Calculated properties

With r2SCAN meta-GGA, we obtain for SrAl2SnO6 (space group R-3) a mean high-frequency relative permittivity of 2.942, a zero-frequency electronic refractive index (directional average) of 1.715 and an optical anisotropy Δn (n_e − n_o) of -0.086. With DFT (PBEsol), we obtain for Na2GeBr4 (space group Cmmm) a bulk modulus B_0 of 15 GPa.